U4B3C5 [Pmm2], +2.4% uniaxial strain along [100] | HSE06 | calculated E_gap: 0.00 eV
GaHf₂N [R3̄m, no. 166], -1% uniaxial strain along [11-20] | optB88-vdW | calculated E_gap: 0.00 eV